Computed values

* ruthenium(0001) carrying a quarter monolayer of oxygen in hcp hollows, (2×2), band of the Ru-O stretch of O bonded to four Ru (one mode per cell) at the reacting site after the step RuCp2 → Ru(C5H5)* + C5H5*, supercell cross-section 1.0 nm²: r2SCAN+rVV10 (remark: such values missed their lab check in r2SCAN+rVV10; the product may have lower forms) harmonic wavenumber 471 cm-1, harmonic wavenumber with deuterium substituted for hydrogen 470 cm-1
* bare silicon (001) surface with a 2×1 reconstruction, band of the symmetric Si-Cl stretch of Cl bonded to Si (mixed with the Si-Si stretch of Si bonded to three Cl and Si; the higher in wavenumber of 2 such; one mode per cell) at the reacting site after the step SiHCl3(g) → SiCl3* + H* (at the two atoms of one dimer (bare Si and bare Si)), supercell cross-section 2.4 nm²: rev-vdW-DF2 (remark: the product may have lower forms) harmonic wavenumber 522 cm-1
* amorphous SiO2 slab bearing 4.1 OH per square nanometer of surface, band of the antisymmetric Si-O stretch of O bonded to two Si (one mode per cell) at the reacting site before the step O-H* + O-Si(nPr)Cl2* → (O)2Si(nPr)Cl* + HCl (earlier: Si(nPr)Cl3 binds at O-H and loses Cl as HCl), supercell cross-section 1.5 nm²: rev-vdW-DF2 (remark: such values missed their lab check in r2SCAN+rVV10; one small patch, and a learned potential made the glass) harmonic wavenumber 1068 cm-1
* hydroxylated m-HfO2(-111) surface (OH coverage: 2.3 nm⁻² terminal, 2.3 nm⁻² bridging), band of the bend of OH bonded to Al and Hf (the higher in wavenumber of 2 such; one mode per cell) at the reacting site after the step O-H* + AlEt3 → O-AlEt2* + C2H6, supercell cross-section 1.3 nm²: r2SCAN+rVV10 (remark: such values missed their lab check in r2SCAN+rVV10; the product may have lower forms) harmonic wavenumber 967 cm-1
* (0001)-oriented α-Al2O3 with a hydroxylated surface (15.3 bridging OH sites/nm²), band of the bend of CH bonded to two C (mixed with the skeletal bend at C bonded to two C and Si; the 8th highest in wavenumber of 9 such; one mode per cell) at the reacting site after the step O-H* + SiPh(OMe)3 → O-SiPh(OMe)2* + MeOH, supercell cross-section 1.4 nm²: rev-vdW-DF2 (remark: such values missed their lab check in r2SCAN+rVV10; the product may have lower forms) harmonic wavenumber 734 cm-1
* β-Ga2O3, (Si_Ga + C_O) complex, charge 0, at a 3-fold site of O and a 4-fold site of Ga, C1 symmetry, local vibrational mode: the highest of 4, shared by the defect's C and Si: HSE06 at r2SCAN's lattice (remark: its lab check passed, but had no case like this) harmonic wavenumber 991 cm-1
* ZB InP, (H_i + B_In) complex, charge +1, C3v symmetry, local vibrational mode: the 2nd highest of 10, 2-fold degenerate: PBEsol at r2SCAN's lattice harmonic frequency calculated in the 64-atom host supercell with one k-point 646 cm-1
* cubic Sc2O3 (Ia-3), vacancy of O next to interstitial H, charge +1, C1 symmetry, local vibrational mode: the 3rd highest of 3: r²SCAN (remark: the H fills the vacancy) harmonic wavenumber 879 cm-1